- non-crystalline In-Zn oxide of metal composition In:Zn = 1:2, In atom (bonded to 5 O; 3.57 Å from the defect) at interstitial H (charge -1; as H on metal; nearest metals In at 1.9 Å, In at 2.0 Å, Zn at 2.8 Å, In at 2.9 Å and Zn at 3.1 Å): LAK on r²SCAN geometries (remark: such values missed their lab check, which had only other elements; a learned potential made the glass; usually not the lowest form at this charge) quadrupole coupling C_Q of ¹¹⁵In 180 MHz